Computed values

Q: What does r2SCAN give for iron mononitride (1 1 0) (space group #216) (FeN-terminated, with FeN beneath, from the bulk band edges)?
A: The electron affinity χ is 4.22 eV.

Q: What does r2SCAN give for Ti$_9$O$_2$N$_4$ (11$\bar{2}$3) (space group #165) (terminated by a half layer of O$_2$N$_4$, with 9 Ti beneath)?
A: The surface energy σ is 2.06 J/m².

Q: What does r2SCAN give for rock-salt lanthanum nitride (2 1 0) (space group #225) (LaN-terminated, with LaN beneath, from the bulk band edges)?
A: The E$_{vac}$ − E$_{VBM}$ is 2.56 eV.

Task: estimate the r2SCAN+rVV10 with HSE06 band edges result for SiAs4Se8 (space group F-43m).
Answer: Fermi-level limit for hole doping measured upward from the top of the valence band -0.14 eV and n-type Fermi-level limit below the conduction band edge 0.39 eV